Compound, Symmetry, Case, Functional, Work function Φ [eV]
RhGa3, Cmcm, "(001) surface, ending in Ga over RhGa", r2SCAN, 4.12
(100)-oriented La6P2Se3S surface, C2/m, terminated by La2PSe over La2SeS, r2SCAN+rVV10, 2.62